Simulation summary

RbSH (P21/m) | r²SCAN+rVV10 and r²SCAN | dimensionless Fröhlich coupling strength for electrons: 3.05 | e⁻ polaron binding energy: 67 meV | effective mass of the electron polaron: 0.75 m0 | Fröhlich α (holes): 5.66 | mean polar LO phonon energy: 21 meV
iridarsenite (IrAs2) | r2SCAN | dimensionless Fröhlich coupling strength for electrons: 0.336 | e⁻ polaron binding energy: 10 meV | effective mass of the electron polaron: 1.3 m0 | mean polar LO phonon energy: 30 meV
Ho3LaS6 (P21/m) | r2SCAN | dimensionless Fröhlich coupling strength for electrons: 1.59 | e⁻ polaron binding energy: 61 meV | effective mass of the electron polaron: 0.97 m0 | Fröhlich α (holes): 1.59 | stabilisation energy of the hole polaron: 60 meV | hole-polaron mass m_pol: 0.90 m0
rhombohedral Zn3B7O13Cl boracite | r2SCAN | dimensionless Fröhlich coupling strength for electrons: 2.21 | e⁻ polaron binding energy: 168 meV | effective mass of the electron polaron: 0.91 m0 | Fröhlich α (holes): 6.43 | mean polar LO phonon energy: 74 meV